| compound | space group | system | method | remark | result |
|---|---|---|---|---|---|
| cubic ordered Mg₀.₇₅Cd₀.₂₅Te | P-43m, cubic | erbium at the magnesium position (ErMg), atomically ordered alloy | HSE06 | the carriers may be the host's own; spin-orbit coupling matters here, and is left out; the host's gap may be too narrow; this method missed its lab check; 4f levels left out | charge-state transition level (+/-) referenced to the VBM 2.54 eV; charge-state transition level (+/-) under the CBM 0.22 eV |
| AlH(CH3)2 adsorbed on Al-terminated RuAl(100) precovered with 1.9 chd per nm² | - | 1.61 nm² cell, chd: 1,3-cyclohexadiene | RPBE//rev-vdW-DF2 | the same calculation in rev-vdW-DF2 missed its lab check on clean surfaces; the clean surface's cell may differ in width | change in adsorbate binding energy from the clean surface (positive = weakened, negative = strengthened) 0.26 eV |
| InAlP₂ (space group P-4m2) with 12.5% of the Al atoms replaced by Ge (1.4×10²¹ cm⁻³) | - | ordered alloy, periodically repeated neutral dopants, lattice constants fixed at the undoped r2SCAN values, no SOC | TASK on r²SCAN geometries | not checked against measurements | computed first moment of the majority-spin Ge s-derived in-gap band, measured from the VBM 1.87 eV; computed lower edge of the majority-spin Ge s in-gap level relative to the valence band maximum 1.67 eV; computed E_top of the majority-spin Ge s gap level − E_VBM 1.97 eV; electron filling of the spin-majority Ge s-derived gap level 99 %; fraction of the majority-spin Ge s in-gap state localized on Ge 29 % |
| Ga interstitial near the interface of noncrystalline SiO₂ on noncrystalline InGaZnO₄ (model 2) | - | depth of 2.3 Å in amorphous SiO₂ from interface 2, 4 O neighbor(s) in charge state +3, 1 O neighbor(s) in charge state +1 | TASK | one site in one model; not converged with the cell's size; its depth differs with its charge; the same calculation in HSE06 missed its lab check | ε(+3/+1) − E_VBM, a-InGaZnO₄ 1.52 eV |
| cubic aluminum antimonide | F-43m, cubic | tantalum at the aluminum position (TaAl), uncharged, 2 unpaired e⁻ | r2SCAN | - | Ta off-centering distance d_off 0.01 Å |
| GaN(10-10) (clean surface) | - | surface Ga atom (bonded to 3 N, and to Cl of the adsorbate; level with the adsorbate-free surface's top heavy atom; one of 2 alike) beside intact adsorbed ZrCl4, coverage = 1.01/nm2 | HSE06 ΔSCF on r²SCAN+rVV10 geometries | its lab check passed, but had no case like this; its calibration, in a metal, may not carry over | Ga 2p3/2 core ionization energy (relative to the vacuum level of the surface with no adsorbate, calibrated using one experimental peak) 1121.94 eV |
| N₂O(ads) → N₂(ads) + O(ads) on Ir(111) with 1.9 nm⁻² of preadsorbed hexafluoroacetylacetonate | - | 1.61 nm² cell, hfac: hexafluoroacetylacetonate | RPBE//rev-vdW-DF2 | the reactant is unbound in this method, so this means little; the top lies below the separated reactants or products | forward barrier E_a,fwd, referenced to the adsorbed reactant -0.31 eV |
| the aqueous oxidation of the Si-Si bond of SiH(SiH3)(OH)-SiH3 (a cluster model of silicon) by ClO⁻ | - | 3 further explicit waters, etchant at 1 mol/L, an alternative to the lowest path found, multistep oxidation | PBE0-D3(BJ)/SMD//B3LYP-D4 | this method missed its lab check; only the oxidant's O transfer was searched, and its Cl transfer may be much faster | Gibbs free energy barrier at 25 °C (largest rise from the reactants or any preceding minimum) 41.3 kJ/mol |
| gas-phase dissociation Mg(NHMe)(NEtMe) → Mg(NHMe) + NEtMe | - | - | B2GP-PLYP-D3(BJ)//ωB97X-D3(BJ) | not checked against measurements | bond dissociation energy at 0 K 2.93 eV |
| cubic cobalt monosilicide | P2₁3, cubic | freestanding (110) thin film (t = 0.62 nm), Si-terminated 12-layer film, both faces cut 0.58 Å above the next Co/Si layer, one-sided ordered H adsorption of 3.7 atoms/nm² on top, at 300 K, current along [001], by atomic-sphere projection | r2SCAN | magnetic here, unlike the bulk, perhaps spuriously; functionals differ widely on its moments | relative contribution of atomic layer 12 from the top (silicon) to the ballistic conductance 3.4 % |
| substrate-free Hf₀.₅Zr₀.₅O₂ film 8 cation layers thick, cut parallel to the (011) plane of the monoclinic P21/c crystal | - | Hf/Zr alternating plane by plane, coverage of 3 added O (as peroxide) per 38 Å² on each face | r²SCAN+rVV10 | not checked against measurements | average cation Bader charge in cation layer 7 (counted from the surface with the higher vacuum level) 2.64 e; average cation Bader charge in cation layer 8 (counted from the surface with the higher vacuum level) 2.61 e |
| the reaction Al(N(CH3)2)(Cp)* → Al(Cp)* + N(CH3)2* on Al-terminated D023-ZrAl3(110) | - | - | rev-vdW-DF2 | this method missed its lab check | forward barrier E_a,fwd, referenced to the adsorbed reactant 0.78 eV |
| TiAl3 | I4/mmm | D022 structure, in tension along [001], other stresses relaxed | PBEsol | past the first instability in r2SCAN | σ_true at 22.5% tensile strain 25.9 GPa; σ_true at 25% tensile strain 26.5 GPa; σ_true at 27.5% tensile strain 26.7 GPa; σ_true at 30% tensile strain 26.6 GPa; σ_true at 32.5% tensile strain 26.1 GPa |
| amorphous In-Zn oxide (In:Zn = 1:2) | - | Zn atom (bonded to 4 O; 3.53 Å from the defect) at interstitial H (charge -1; as H on metal; nearest metals Zn at 1.6 Å, In at 2.2 Å, Zn at 2.4 Å, Zn at 3.1 Å and In at 3.3 Å) | LAK on r²SCAN geometries | such values missed their lab check; a learned potential made the glass; usually not the lowest form at this charge | electric quadrupole interaction constant C_Q(⁶⁷Zn) 29.9 MHz |
| α-cristobalite SiO2(101) with 4.9 single silanols per nm² | - | O atom (in H5O3Si2; bonded to H and O; accepting an H bond from O, donating an H bond to O) of the adsorbed product of the step O-SiH2(SiH3)* + O3 → O-SiH(SiH3)(OOOH)* (earlier: Si3H8 binds at O-H and loses SiH3 as SiH4), coverage 0.61 per nm² | HSE06 ΔSCF on r²SCAN+rVV10 geometries | its lab check passed, but had no case like this; the product may have lower forms; less sure, as electrons probably drifted into a level that the hole pulls down | O 1s core ionization energy (relative to the vacuum level of the surface with no adsorbate, calibrated using one experimental peak) 539.50 eV; O 1s core-level shift with respect to the substrate line 1.55 eV |
| wurtzite CaO with 1 Zn for Ca in 16 formula units | - | stress-free, space group Pm | r²SCAN+rVV10 | not checked against measurements; the wurtzite cell's phonons weren't tested | mean bond distance around Ca 2.311 Å; effective co-ordination number of calcium 4.9; mean bond distance around Zn 2.106 Å; effective co-ordination number of zinc 4 |
| 4H-silicon carbide | P6₃mc, hexagonal | chlorine-phosphorus pair (ClC–PC), 4H polytype, charge -1, spin 1/2, on the hexagonal site of C and the quasi-cubic site of C, about C1 symmetry, nucleus: Si with 4 C at 1.88 to 1.89 Å, 2.68 Å from the atom with the most spin | HSE06 | probably depends on the cell's size | atomic spin population (Voronoi partitioning) 0.060 electrons; s-orbital spin population in the atom's PAW sphere 0.004 electrons; p-orbital spin population in the atom's PAW sphere 0.004 electrons; integrated d spin density inside the atomic PAW sphere 0.013 electrons |
| amorphous InGaO_x (In/Ga = 3/1) | - | O atom (of those within 4 Å) whose 1s level changes most at an O vacancy (charge 0) | LAK with a full core hole on r²SCAN geometries | such values missed their lab check; a learned potential made the glass; some sites may ionize in a larger cell; some sites aren't minima in HSE06; some sites include a lasting rearrangement of the glass | mean shift of the O K-edge absorption onset for the 10 sites coordinated by 2 In and 1 Ga, relative to the same atom in the defect-free structure -0.32 eV; mean shift of the O K-edge absorption onset for the 3 sites coordinated by 2 In and 2 Ga, relative to the same atom in the defect-free structure -0.54 eV; mean shift of the O K-edge absorption onset for the 3 sites coordinated by 3 In and 1 Ga, relative to the same atom in the defect-free structure -0.08 eV; per-atom defect-induced shift of the O K-edge onset, averaged over the 5 O sites coordinated by 4 In -0.43 eV; mean shift of the O K-edge absorption onset for the 3 sites coordinated by 1 In and 2 Ga, relative to the same atom in the defect-free structure -0.13 eV |
| MoO₂Cl₂ on Mo(321) with 5.4 preadsorbed Al atoms per nm² | - | simulation cell of 1.11 nm² in the surface plane | RPBE//rev-vdW-DF2 | the same calculation in rev-vdW-DF2 missed its lab check on clean surfaces; it may split as it lands; an adsorbed state may be short-lived | change in adsorbate binding energy from the clean surface (positive = weakened, negative = strengthened) 1.02 eV |
| hexagonal niobium disilicide | P6₂22, hexagonal | interstitial oxygen atom (Oᵢ), in 1 bar H₂O + 1 bar H₂, provided no compound precipitates | r²SCAN+rVV10 on rescaled r²SCAN geometries | not checked against measurements | log₁₀ solubility of O (O/host atomic ratio) at 100 °C -26.7; log₁₀ solubility of O (O/host atomic ratio) at 400 °C -15.8; log₁₀ solubility of O (O/host atomic ratio) at 800 °C -10.6 |
| adsorbate-free anatase TiO₂(101) | - | ordered monolayer of the carboxylic acid C12H24O3 (R-COOH → RCOO* + H*, R = 11-hydroxyundecyl, H* on a surface anion) | rev-vdW-DF2 | not checked against measurements; a small difference, which magnifies errors | reaction energy per additional molecule as coverage goes from 2.58 to 3.45 nm⁻² (negative if favourable) -2.0 eV; reaction energy per additional molecule as coverage goes from 3.45 to 5.17 nm⁻² (negative if favourable) -2.3 eV |
| amorphous 1:1:4 indium-gallium-zinc oxide | - | In atom (neighbours O at 2.08, 2.08, 2.10, 2.22 and 2.38 Å; nearest metal Zn at 3.00 Å; 2.56 Å from the defect) at an O vacancy (charge +2; the missing O was bonded to 1 In, 1 Ga and 2 Zn; nearest metals Zn at 2.1 Å, Zn at 2.3 Å, Ga at 2.3 Å, In at 2.6 Å and Ga at 2.9 Å) | LAK ΔSCF on r²SCAN geometries | not checked against measurements; a learned potential made the glass; without the cell's charged background, about 0.2 eV higher per unit of positive charge | ΔBE(In 3d) relative to the In mean in the defect-free film 0.58 eV |
| clean TiN(111), Ti-terminated | - | etch step CHF3(g) → CHF2 (on 3 Ti) + F (on 3 Ti) (CHF3 breaking its C-F bond), lateral cell area of 0.93 nm² | r²SCAN+rVV10 | not checked against measurements; its electronic state is in doubt; r2SCAN+rVV10's magnetism here may be an artefact | reaction energy from the separated reactants to the product -3.70 eV |
| excess Ir atom dissolved in OSG (SiCOH) with 1 methyl : 3 Si | - | Fermi energy at midgap | PBEsol on r²SCAN geometries | not checked against measurements; the glass is a bond-switching model | thermodynamically stable charge state 0.00 e |
| Te-doped diamond (Fd-3m) with [Te] = 5.5×10²¹ cm⁻³ (3.12 at.% on C sites) | - | ordered neutral dopants, r2SCAN lattice parameters of the pristine host, site symmetry 3m, spin-orbit coupling neglected | LAK on r²SCAN geometries | not checked against measurements; another form is close in energy, and other methods may prefer it; its carriers are neither clearly free nor bound | ΔE_V on doping (host-core aligned) 0.177 eV; Bloch spectral weight of the VB edge 83 %; Te contribution to the valence band maximum 11 % |
| gas-phase dissociative ionization e⁻ + Mo(NCMe)2 → Mo(NCMe) + MeCN⁺ + 2 e⁻ | - | NCMe: acetonitrile | ωB97M-V//ωB97X-D3(BJ) | not checked against measurements; unsure, as CCSD(T) disagrees | thermochemical threshold E_th(0 K) 13.57 eV |
| gaseous NOI | - | name: iodooxonitrogen | binary-encounter-Bethe (BEB) theory on G0W0 levels//ωB97X-D3(BJ) | not checked against measurements | total electron impact ionisation cross-section at 10 eV 0.0481 Å²; total electron impact ionisation cross-section at 12 eV 1.07 Å²; total electron impact ionisation cross-section at 15 eV 2.46 Å²; total electron impact ionisation cross-section at 20 eV 4.22 Å²; total electron impact ionisation cross-section at 30 eV 6.66 Å²; total electron impact ionisation cross-section at 50 eV 8.37 Å² |
| Lu-doped antipolar orthorhombic Pbca Hf₀.₅Zr₀.₅O₂ with 6.25% Lu on the cation sites and 1.56% charge-compensating O vacancies on the O sites | - | 0% biaxial strain relative to the polar phase's (111) plane, lowest-energy orientation for this phase, one Hf₁₅Zr₁₅Lu₂O₆₃ SQS cell | r2SCAN | not checked against measurements | film energy relative to the polar orthorhombic phase (Pca2_1) film -10.1 meV per formula unit |
| wurtzite-type AlN with magnesium substituted on 8.33% and titanium on 8.33% of the cation sites | - | (0001) epitaxial film, biaxial strain of +1%, alloy modelled by one Al₄₀Mg₄Ti₄N₄₈ SQS, spatially uniform P reversal passing through hexagonal BN-like layers | r2SCAN | not checked against measurements | polarization switching barrier 256.2 meV per formula unit; energy of the switched state relative to the initial state, with the dopant sites unchanged 5.6 meV per formula unit; spontaneous polarization P_s (half the switched charge along c) 123.8 μC/cm2 |
| the aqueous conversion of [Zr(C2H4NO2)(C2H5NO2)(OH)(H2O)3]²⁺ (pentagonal bipyramidal, singlet, ligand bound by 1 amine N and 2 carboxyl O, protonated at amine N) to [Zr(C2H5NO2)2(OH)2(H2O)3]²⁺ (pentagonal bipyramidal, singlet, ligand bound by 2 carboxyl O, protonated at amine N ×2) | - | balanced by liquid water; ligand, in any protonation state: glycinate | ωB97M-V/SMD//B3LYP-D4 with no outer waters | not checked against measurements | ΔG⦵ at 25 °C 28.3 kJ/mol |
| α-quartz germania | - | aluminum at the germanium position (AlGe), total magnetization (μB): 1 for q = 0, 0 for q = -1 | HISS | the carrier changes its orbital on the way; such barriers missed their lab check, and real ones can be far lower | classical electron-capture energy barrier from the crossing of the configuration-coordinate curves, initial charge 0 1.39 eV; activation barrier for capture of an electron at charge 0, Marcus model 1.92 eV; Marcus barrier height for hole trapping at the defect with charge -1 0.08 eV |
| CH₃CH₂I(ads) → C₂H₅(ads) + I(ads) on Ru(0001) with a preadsorbed C₂H₅ density of 4.9 nm⁻² | - | simulation cell of 1.02 nm² in the surface plane | rev-vdW-DF2 | the layer has a lower arrangement that the search missed; the program warned about an electronic state; the search may have missed a lower arrangement of the layer | d(C–I) at the transition state for the bond being cleaved 2.88 Å; absolute value of the transition-state imaginary frequency, frozen slab 230 cm-1; transition-state net Bader charge of the adsorbate -0.15 e; ΔZPE‡ (forward) -0.06 eV |